DFT results

* amorphous InGaZnO₄ quenched at 3 K/ps, O atom (bonded to 1 In and 2 Ga; 3.24 Å from the defect) at an O vacancy (charge 0; the missing O was bonded to 1 In, 1 Ga and 2 Zn; nearest metals Zn at 1.4 Å, Zn at 1.7 Å, In at 2.3 Å, Ga at 2.7 Å and Ga at 3.1 Å): HSE06 on r2SCAN geometries (remark: such values missed their lab check; a learned potential made the glass; includes a lasting rearrangement of the glass) NQCC C_Q for ¹⁷O 3.82 MHz